Crystal & Case & Method & 0 K thermochemical limit for the reaction [eV] \\
\hline
gas-phase dissociative ionization e⁻ + tBuNHNH2 → tBu⁺ + N2H3 + 2 e⁻ & parent molecule: tert-butylhydrazine & CCSD(T)//ωB97X-D3(BJ) & 9.62 \\